According to r2SCAN molecular dynamics, the Ga PKA in ordered In0.5Ga0.5As (CuAu-ordered zinc blende structure, bonded to 4 As, 144-atom cell at 0 K, kicked along [0.33 -1 -0.5], 25° from pointing at a bonded neighbour, on a line that passes 1.0 Å from the As atom 2.3 Å ahead, one trajectory after a recoil of 11.9 eV) has a potential energy over the perfect crystal's (at 654.13 fs) of 6.56 eV and a potential energy over the perfect crystal's (at 976.63 fs) of 5.47 eV.
At the RPBE on r2SCAN geometries level, a recoiling Te atom in Sb2Te3 (tetradymite structure, bonded to 3 Sb, 140-atom cell at 0 K, at r2SCAN+rVV10's lattice, kicked along [0.09 0.91 -1 0.08], 16° from pointing at a bonded neighbour, on a line that passes 0.8 Å from the Sb atom 2.9 Å ahead, one trajectory after a recoil of 17.2 eV) (remark: not checked against measurements) shows a potential energy over the perfect crystal's (at the trajectory's highest frame) of 10.13 eV.